First-principles data

Task: estimate the RPA@r2SCAN result for B₄AsP₃ [P4̄3m, cubic].
Answer: energy of mixing from BP and BAs in the F-43m structure 17.26 meV/atom